Simulation summary

According to r2SCAN+rVV10, the Al_3 cluster on α-cristobalite SiO2(101) (2.4 OSiMe3/nm², 2.4 OH/nm²) (energetically best arrangement flat on the substrate) (remark: the flat form isn't level) has a d_min(Al-Al) in the cluster of 2.49 Å, a shortest distance to a surface H atom of 3.11 Å, a Bader net charge on the supported cluster (positive = electron-deficient) of 0.08 e, a net spin magnetization of the cluster by Hirshfeld partitioning of 0.9 μB and a cluster–support adhesion energy, E_adh (gas-phase cluster fixed in the adsorbed geometry as reference, positive for binding) of 0.30 eV.
At the PW6B95-D3(BJ)//ωB97X-D3(BJ) level, gas-phase ZnCl2 + CH3CH(CH3)OH ⟶ Zn(CH3CH(CH3)O)Cl + HCl shows a H(products) − H(reactants) at 298 K of 86.2 kJ mol⁻¹.
According to LAK on r2SCAN geometries, a Zn atom (bonded to 4 O; 3.41 Å from the defect) at an O vacancy (charge +2; the missing O was bonded to 1 Ga and 3 Zn; nearest metals Zn at 2.3 Å, Zn at 2.4 Å, Zn at 2.5 Å, Ga at 3.1 Å and Zn at 3.4 Å) in amorphous ternary oxide containing gallium and zinc in a mole ratio of 1 to 5 (remark: such values missed their lab check; a learned potential made the glass; includes a lasting rearrangement of the glass) has an electric quadrupole interaction constant C_Q(⁶⁷Zn) of 19.2 MHz.
At the r2SCAN with semicore states level, an O atom (bonded to 1 Ga and 2 Zn at 1.81 to 1.95 Å) in amorphous ternary oxide containing gallium and zinc in a mole ratio of 1 to 2 (quenched sample no. 3, free of defects) (remark: such values missed their lab check; a learned potential made the glass) shows an oxygen-17 quadrupolar coupling C_Q of 5.44 MHz.
At the B3LYP-D4/C-PCM level, the first-order saddle point in the aqueous H3O⁺ acid hydrolysis of the Sc-N bond of the Sc(OH)2(H2O)-NHSc(OH)2(H2O) cluster modelling ScN (3 further explicit waters, etchant at 1 mol/L, hydrolysis; at this point: Sc-N breaks and 2 H transfers) shows a distance between the central Sc and the leaving N of 2.849 Å and an imaginary-mode frequency ν_i (magnitude) of 140 cm-1.
According to DFT-HSE06, Ga on Hf's site next to W on Hf's site in HfZrO4 (space group Pc) (polar orthorhombic phase, Hf and Zr in alternate (001) planes, charge -2, spin 3/2, about C1 symmetry, nucleus: W with 6 O at 2.05 to 2.20 Å, part of the defect and with the most spin) (remark: transition-metal guests' couplings missed their lab check; much of the isotropic part may be the PAW potential's error; the PAW potential made test molecules' isotropic parts too large; the orbital term is left out, and may be large; the isotropic part lacks core polarization; in a test radical the isotropic part was over 25% off the all-electron value) has a principal ¹⁸³W hyperfine coupling constant (smallest in magnitude) of -138 MHz, a tungsten-183 principal hyperfine parameter (middle by magnitude) of -144 MHz and a ¹⁸³W principal hyperfine coupling constant of largest magnitude of -150 MHz.
According to r2SCAN+rVV10, the reaction GaCl3(g) → GaCl2* + Cl* (dissociative adsorption; GaCl2 goes to the As atom and Cl to the Ga atom) at two bonded surface atoms (bare Ga and bare As) on (2×2) reconstruction of clean GaAs(111)A (lateral cell area of 1.66 nm²) (remark: other bonds change too) has a ΔZPE of reaction (separated reactants → product) of 0.03 eV.
At the rev-vdW-DF2 level, SiH2Cl on TaSi2(10-12) with Si termination and an Cl precoverage of 9.2 per nm² (lateral cell area: 1.53 nm²) (remark: the surface itself rearranges; the layer rearranges into a higher form than its reference, and a lower one may exist; the layer has a lower arrangement that the search missed; may include a further rebuilding of the surface; the layer is metastable) shows a minimum Si(ads)-Si(surf) bond distance of 2.39 Å, a maximum Si–H bond distance in the adsorbate of 1.49 Å and a Si–Cl bond distance in the adsorbate of 2.08 Å.
According to DFT-PBEsol, Mn substituting for Cu at the coincidence interface of Al-terminated θ-CuAl2(001) with Ti(0001) (A = 1.08 nm² per solute, coincidence lattice of 3:15 surface meshes, azimuthal rotation 15°, Ti strained by 0.1% and -3.6%) (remark: the same calculation in r2SCAN missed its lab check; an idealized interface, with no sites tried inside the Ti; the partner has distorted; the interface was relaxed in a higher electronic state; the conductor would break within itself first; the fracture surfaces are metastable) has a Δ(2γ_int) per solute atom in the Rice-Wang model, solute on the CuAl2 fracture surface (negative = embrittling) of 0.01 eV.
According to r2SCAN ΔSCF on r2SCAN+rVV10 geometries, an F atom (bonded to Br; accepting 2 H bonds from O; one of 3 alike) of intact adsorbed BrF3 on (0001)-oriented α-Al2O3 with its surface hydroxylated to 15.3 bridging OH per nm² (areal coverage of 0.73 per square nanometer) (remark: not checked against measurements) has an initial-state F 1s core-level shift vs. F bonded to Br in gas-phase BrF3, averaged over 3 such atoms of -1.87 eV.
At the DFT-r2SCAN level, a freestanding NW (wire axis ∥ [10-10], D = 0.74 nm) of Al3Cu2 (space group P-3m1) (21 atoms per unit cell, composition Al13Cu8, T = 300 K, transport along the wire axis) (remark: not checked against measurements; partly reconstructed from the ideal cut) shows a ballistic conductance for a Fermi level shift of -0.2 eV of 2.75 G₀, a ballistic conductance for a Fermi level shift of -0.1 eV of 3.02 G₀, a ballistic conductance for a Fermi level shift of +0.1 eV of 2.23 G₀ and a ballistic conductance for a Fermi level shift of +0.2 eV of 2.25 G₀.
According to HSE06 on r2SCAN geometries, a Ga atom (bonded to 5 O; 3.61 Å from the defect) at an O vacancy (charge 0; the missing O was bonded to 2 Ga and 2 Zn; nearest metals Zn at 1.6 Å, Zn at 1.6 Å, Ga at 1.9 Å, Ga at 2.5 Å and Ga at 3.5 Å) in amorphous Ga-Zn oxide (Ga:Zn = 2:1) (remark: such values missed their lab check; a learned potential made the glass) has a C_Q(⁷¹Ga) of 8.3 MHz.
According to r2SCAN+rVV10, a single Zn adatom on bare wurtzite ZnO(10-10) (remark: this method missed its lab check on metal adatoms) has a ΔE_ads from the free atom (negative = exothermic) of -1.090 eV.
According to rev-vdW-DF2//r2SCAN+rVV10, the reaction C2H5* → H* + C2H4(g) (β-hydride elimination; the group's β H atom goes to the As atom that bore the alkyl) at the two atoms of one dimer (As-C2H5 and bare As) on otherwise clean AlAs(001)-c(4×4)β (at the center dimer of a dimer block, 1.28 nm² supercell) (remark: not checked against measurements; other bonds change too; the surface rearranged as it relaxed) has an E_act, greatest rise from an energy minimum to a first-order saddle point of 1.74 eV and a reverse activation energy from the adsorbed products of 0.50 eV.
According to r2SCAN on an unrelaxed geometry taken from a crystal, gaseous Re(Me)4O (from the crystal with space group C2/c, 2 formula units per primitive cell) has a S = 3/2 − S = 1/2 energy difference of 421 kJ mol⁻¹.
According to HSE06 on r2SCAN geometries, an In atom (neighbours O at 2.07, 2.09, 2.13, 2.15 and 2.26 Å; nearest metal Zn at 3.16 Å; 4.34 Å from the defect) at an O vacancy holding one H (charge 0; as H on metal; the missing O was bonded to 2 In and 2 Ga; nearest metals Ga at 2.0 Å, In at 2.1 Å, Ga at 2.2 Å, In at 2.2 Å and Zn at 3.4 Å) in amorphous In-Ga-Zn-O (In:Ga:Zn = 2:3:1) (remark: a learned potential made the glass; it may ionize in a larger cell; this form is never the stable one in HSE06) has a s-orbital spin population in the atom's PAW sphere of 0.006 electrons, a p-projected spin density integrated over the atomic PAW sphere of 0.000 electrons and a d-orbital spin population in the atom's PAW sphere of 0.000 electrons.
According to all-electron r2SCAN ΔSCF on r2SCAN+rVV10 geometries, a C atom (bonded to H and 2 C; the highest in binding energy of 3 such; one of 2 alike) of gaseous phenol (isolated molecule) has a C 1s binding energy shift relative to C bonded to 4 H in gas-phase CH4 of -0.52 eV.
According to RPBE//r2SCAN+rVV10, the ligand transfer F* + AlCl3 → Cl* + AlFCl2, which hands Cl to the added Zr atom (originally bonded to 6 F) on β-ZrF4(100) plus one ZrF4 formula unit (A = 1.54 nm² per surface cell) (remark: not checked against measurements) has an initial-state adsorption energy E_ads (negative values indicate binding) of -0.18 eV, an energy change of reaction, separated reactants to products after desorption of 0.12 eV, a reaction energy to the adsorbed products, referenced to the separated reactants, excluding desorption of 0.55 eV and a ΔE_des of the gaseous product of -0.43 eV.
According to r2SCAN molecular dynamics, the recoil ejection of C from the surface of 4H-SiC(0001):H, one H per outermost Si atom (PKA: C, 4 C-Si bonds to the surface, depth 2.10 Å below the highest atom, recoil energy 21.06 eV at polar angle 50° from the outward normal, random unblocked azimuth, 0.98 nm² cell, 0 K, single MD trajectory) has a highest force resisting the escape of C from the surface of 6.40 eV/Å, a height of the C atom above its initial position when the force peaks of 0.40 Å, an emission angle with respect to the normal at the moment the carbon escapes the surface of 34 degrees, a lateral KE of the ejected C as it comes clear of 0.40 eV, a substrate kinetic energy as the carbon atom escapes from the surface of 3.02 eV and a Δr_max of the slab atoms as the ejected C comes clear of 1.56 Å.
According to r2SCAN with HSE06 band edges, Bi on Ca's site in CaF2 (space group Fm-3m) (with the pure elements as reservoirs) (remark: not checked against measurements) has an energy of defect formation with the Fermi level at the gap centre of 5.66 eV and a favoured charge state with the Fermi energy at the middle of the band gap of 1 e.
According to LAK on r2SCAN geometries, Ga-doped diamond (Fd-3m) with [Ga] = 2.8×10²¹ cm⁻³ (1.56 at.% on C sites) (non-SOC calculation, ordered array of neutral impurities, host at its undoped r2SCAN lattice constants) (remark: not checked against measurements; its carriers are neither clearly free nor bound) has a minority-spin energy shift of the lowest split CBM component (doped minus undoped) of 0.059 eV, a spectral weight of the lowest minority-spin CBM-derived level of 56 %, an energy of the second-lowest minority-spin CBM-derived level relative to the undoped CBM of 0.119 eV and a minority-spin spectral weight of the second-lowest level of the split conduction band edge of 36 %.
At the r2SCAN molecular dynamics level, the recoil ejection of SiI from the surface of H-terminated Si(100)-(2×1) (initially one H per dimer atom) with 3.4 H atoms per nm² replaced by I (kick along the outward normal to the group SiI as a whole, which has 3 Si-Si bonds to the surface and whose Si lies 2.27 Å below the highest atom, 1.18 nm² cell at 0 K, one trajectory after a recoil of 31.27 eV, the departing fragment being the kicked atoms with any ligands that hung on them, less any that have broken away) shows a restoring force on the departing fragment at 8.52 fs of 3.35 eV/Å, a restoring force on the departing fragment at 17.23 fs of 4.50 eV/Å, a restoring force on the departing fragment at 26.04 fs of 3.73 eV/Å, a restoring force on the departing fragment at 34.98 fs of 2.59 eV/Å, a restoring force on the departing fragment at 44.04 fs of 1.84 eV/Å and a restoring force on the departing fragment at 53.25 fs of 1.72 eV/Å.
At the DFT-r2SCAN level, Be on N's site in Ta5N6 (space group P63/mcm) (remark: not checked against measurements; the ideal crystal is unstable in this method) shows a heat of solution of beryllium (references: bulk Be, N2) of 3.21 eV.
According to binary-encounter-Bethe (BEB) theory on G0W0 levels//ωB97X-D3(BJ), gaseous TeO2Br2 (name: dibromodioxotellurium) (remark: not checked against measurements) has a total EI cross section (12 eV) of 0.0791 Å², a total EI cross section (15 eV) of 1.87 Å², a total EI cross section (20 eV) of 5.32 Å², a total EI cross section (30 eV) of 9.96 Å², a total EI cross section (50 eV) of 13.8 Å² and a total EI cross section (70 eV) of 14.6 Å².
At the DFT-r2SCAN level, an O atom (bonded to 2 Ga and 2 Zn; to 2 Ga and 1 Zn without the defect; 2.56 Å from the defect) at an O vacancy holding one H (charge -1; as H on metal; the missing O was bonded to 2 Ga and 1 Zn; nearest metals Ga at 1.4 Å, Ga at 1.8 Å, Zn at 2.8 Å, Ga at 3.2 Å and Ga at 3.3 Å) in amorphous ternary oxide containing gallium and zinc in a mole ratio of 5 to 1 (remark: such values missed their lab check; a learned potential made the glass; metals trap two of the electrons) shows an oxygen-17 quadrupolar coupling C_Q of 2.75 MHz and an EFG asymmetry parameter η of 0.83.
According to DFT-r2SCAN, Ge_Al-C_N in 2H-AlN (charge 0, Cs symmetry, atom: the defect's C, with 1 Ge and 3 Al as neighbours) has an Einstein frequency along the stiffest axis (all other atoms fixed) of 821 cm-1, an Einstein wavenumber along the intermediate principal axis (all other atoms fixed) of 743 cm-1 and an Einstein wavenumber along the softest principal axis (all other atoms fixed) of 714 cm-1.
According to PBEsol on r2SCAN geometries, an extra Pt atom in amorphous Si2N2O (mean over cells' lowest sites) (remark: not checked against measurements; a learned potential made the glass; the guest binds to a flaw of the glass in some cells; inside a band) has a (2+/+) charge transition level above the VBM of -0.19 eV.
At the DFT-r2SCAN level, a Ga atom (bonded to 4 O; to 5 O without the defect; 2.67 Å from the defect) at interstitial H (charge +1; as a hydroxyl; nearest metals Ga at 2.3 Å, Ga at 2.4 Å, Ga at 2.7 Å, Ga at 2.7 Å and Ga at 3.0 Å) in Ga2O3 in the amorphous state (remark: such values missed their lab check; a learned potential made the glass) shows a C_Q(⁷¹Ga) of 22.9 MHz and an EFG asymmetry parameter η of 0.39.
At the DFT-r2SCAN level, hydrogen interstitial (H_i) in a-In-Ga-Mg-O with In:Ga:Mg = 1:1:1 (q = +1, O–H group with O–Mg = 2.09 Å, O–In = 2.13, 2.36 Å, H···O = 2.04 Å to the next O) (remark: a learned potential made the glass; this method's wavenumbers just missed their lab check) shows a harmonic vibrational frequency of the O-H stretch of 3412 cm-1, a d(O–H) of 0.983 Å and a Bader atomic charge of H of 0.60 e.
According to r2SCAN+rVV10, N2 adsorbed on bare Pt(111) (coverage 0.94 per nm², intact) has a Q_Bader(adsorbate), net of -0.08 e and a ΔWF on adsorption of -0.21 eV.
At the r2SCAN+rVV10 level, an adatom of Au on free-standing monolayer WSi2N4 (remark: such values missed their lab check) shows a (+/0) charge transition level above the VBM of -0.36 eV, a (+/0) charge transition level below the CBM of 2.60 eV, a CTL (+1/0) w.r.t. vacuum of -5.57 eV, a (0/-) charge transition level above the VBM of 0.90 eV, a (0/-) charge transition level below the CBM of 1.35 eV and a CTL (0/-1) w.r.t. vacuum of -4.32 eV.
At the r2SCAN+rVV10//rev-vdW-DF2 level, solid Ag(C8H23Si3)(C11H20N2) (C8H23Si3 has SMILES CC[Si-]([Si](C)(C)C)[Si](C)(C)C, C11H20N2 has SMILES CC(C)(C)n1[c-][n+](C(C)(C)C)cc1) (molecular crystal, space group P-1, 2 formula units per primitive cell) (remark: the same calculation in rev-vdW-DF2 missed its lab check on differences between like compounds; melting and decomposition are ignored; a very soft mode may overstate the entropy and pressure) shows a log10(p_vap/Pa) at 150 °C of 0.5, a log10(p_vap/Pa) at 200 °C of 2.5 and a log10(p_vap/Pa) at 250 °C of 4.1.